First-principles data

Q: What does r2SCAN with half a core hole give for an O atom (neighbours Ga at 1.83 Å (which has 4 O), Ga at 1.92 Å (4 O), In at 2.06 Å (5 O); 1.38 Å from the defect) at an O vacancy (charge +2; the missing O was bonded to 1 In, 2 Ga and 1 Zn; nearest metals Ga at 2.1 Å, Ga at 2.2 Å, In at 2.5 Å, Zn at 2.8 Å and Ga at 3.7 Å) in low-density non-crystalline InGaZnO$_4$ (mass density 5.53 g/cm³) (1 eV broadening, energies calibrated against the measured ZnO peak) (remark: not checked against measurements; a learned potential made the glass)?
A: The peak cross-section of the O K-edge absorption (1st of 4 peaks) is 0.92 Mb, the peak cross-section of the O K-edge absorption (2nd of 4 peaks) is 1.00 Mb, the peak cross-section of the O K-edge absorption (3rd of 4 peaks) is 0.63 Mb and the peak cross-section of the O K-edge absorption (4th of 4 peaks) is 0.58 Mb.

Q: What does LAK with a full core hole on r2SCAN geometries give for an O atom (neighbours Ga at 1.83 Å (which has 4 O), Zn at 1.94 Å (4 O), In at 2.10 Å (5 O); 3.05 Å from the defect) at an O vacancy (charge +2; the missing O was bonded to 1 In, 2 Ga and 1 Zn; nearest metals Ga at 2.1 Å, Ga at 2.2 Å, In at 2.7 Å, Ga at 3.0 Å and Zn at 3.1 Å) in amorphous In-Ga-Zn oxide (In:Ga:Zn = 2:1:1) (1 eV broadening, energy scale calibrated to ZnO's measured peak) (remark: not checked against measurements; a learned potential made the glass; includes a lasting rearrangement of the glass)?
A: The peak cross-section of the O K-edge absorption (1st of 4 peaks) is 0.95 Mb, the peak cross-section of the O K-edge absorption (2nd of 4 peaks) is 0.77 Mb, the peak cross-section of the O K-edge absorption (3rd of 4 peaks) is 0.83 Mb and the peak cross-section of the O K-edge absorption (4th of 4 peaks) is 0.38 Mb.